At the rev-vdW-DF2 level, SnPbO3 (R-3) (remark: doubtful: it includes the strain energy of another functional's geometry) shows an E_form of -1.6 eV/atom.

According to r²SCAN, Sn6Ge2Te3Se5 (I4/mmm) has an E_form of -0.3 eV/atom.